First-principles data

Task: estimate the LDA result for the FeTi2(101) surface (I4/mmm, No. 139) (8.4 Å thick film).
Answer: density of states N(E) averaged over approximately EF ± 0.2 eV 0.963 states/eV per atom

Q: What does HISS give for the Ni3Pt4Ta2(001) surface (C2/m, No. 12) (15.1 Å thick film)?
A: The density of states N(E) averaged over approximately EF ± 0.2 eV is 0.427 states/eV per atom.

Task: estimate the HSE06 result for the PtNb4(100) surface (Fmmm, No. 69) (3.4 Å thick film) (remark: doubtful).
Answer: density of states N(E) averaged over approximately EF ± 0.2 eV 0.822 states/eV per atom

Q: What does BEEF-vdW give for the Ga3Ni2Ru(110) surface (P4/mmm, No. 123) (8.5 Å thick film)?
A: The density of states N(E) averaged over approximately EF ± 0.2 eV is 0.437 states/eV per atom.